Computed values

1. amorphous SiO2 with 4.1×10¹⁴ OH/cm², reaction O-Si(OMe)3* + H2O → O-Si(OH)(OMe)2* + MeOH (co-reactant's ligand exchange; following O-H* + Si(OMe)4 → O-Si(OMe)3* + MeOH; the grafted Si is bonded to one O of the surface), 1.45 nm² cell: r2SCAN+rVV10 (remark: one patch of a glass that a learned potential made) lower bound on the transition state's imaginary frequency 424 cm-1
2. Si0.5Ge0.5(100)-(2×1), with one Cl on each dimer atom, etch step Cl2(g) → Cl (held as an anion, near the surface but with no covalent bond to it) + Cl (on a further Ge and a further Si), with the surface's Ge-Si parted (the first reaction of Cl2 near the Si-Ge back bond of (*Ge)2(*GeCl)SiCl), near the site: one Ge that starts bonded to Si at 2.38, Ge at 2.44, Ge at 2.44 and Ge at 2.45 Å, 1.22 nm² cell: r2SCAN+rVV10 (remark: one random arrangement of the alloy; so low a frequency is only rough) lower bound on the transition state's imaginary frequency 79 cm-1